Computed values

1. NaZnP (P6_3/mmc), Li atom occupying a Zn lattice site (Li_{Zn}), 1 in 8: DD-RSH-CAM theoretical energy gap between occupied and unoccupied states 0.000 eV
2. In5GaAs6 (P3m1), neutral vacant As site (Va_{As}) (site 3 of 6), 36-atom cell: r2SCAN+D3(BJ)-ATM theoretical energy gap between occupied and unoccupied states 0.000 eV
3. In5AlAs3Sb3 (P3m1): GGA-PBEsol theoretical energy gap between occupied and unoccupied states 0.000 eV
4. Pb5Sn2Se7 (Immm), neutral vacant Se site (Va_{Se}) (site 3 of 4), 28-atom cell: HSE06 hybrid DFT theoretical energy gap between occupied and unoccupied states 0.119 eV
5. AgAuAl2O4 (P-6m2), neutral Ag-on-Al antisite defect (Ag_{Al}), 32-atom cell: SCAN (remark: doubtful: the moment doesn't fit the electron count, so bands are partly filled on this k-mesh) theoretical energy gap between occupied and unoccupied states 0.000 eV
6. ordered In0.75Al0.25P0.5Sb0.5 (Cmm2), neutral Sb-on-Al antisite defect (Sb_{Al}), 32-atom cell: WC theoretical energy gap between occupied and unoccupied states 0.136 eV
7. BeCu2SnTe4 (I-4), Ag atom occupying a Cu lattice site (Ag_{Cu}) (site 1 of 2), 1 in 8: GGA-PBEsol theoretical energy gap between occupied and unoccupied states 0.000 eV, theoretical widest gap in the density of states around EF 0.335 eV
8. SrSnHf2O6 (R3), neutral O vacancy (next to 2 Hf and 1 Sn), 30-atom cell: r2SCAN+D3(BJ)-ATM theoretical energy gap between occupied and unoccupied states 1.311 eV
9. GeNO2 (Pm), neutral vacant Ge site (Va_{Ge}) (site 1 of 2), 32-atom cell: GW (G0W0@r2SCAN) theoretical energy gap between occupied and unoccupied states 3.202 eV
10. Ga3AlN3P (Pm), neutral N interstitial, 32-atom cell: revPBE0 theoretical energy gap between occupied and unoccupied states 1.150 eV, cell spin magnetic moment 1 Bohr magnetons, largest local magnetic moment (spin contribution) 0.175 Bohr magnetons
11. cubic TiS2 (Fd-3m), Ni atom occupying a Ti lattice site (Ni_{Ti}), 1 in 16: AK13 theoretical energy gap between occupied and unoccupied states 0.061 eV
12. InGa3P3As (R3m), neutral P-on-Ga antisite (site 2 of 3), 32-atom cell: GGA-PBEsol theoretical energy gap between occupied and unoccupied states 0.000 eV